DFT results

1. Al₂GaN₃(112̄0) slab [P3m1], 4.7 Å thick film: GGA-PBEsol E_vac − E_VBM 5.4 eV
2. α-cristobalite GeO₂(001) slab [P4₁2₁2], 5.5 Å thick film: HSE06@PBE E_vac − E_VBM 9.6 eV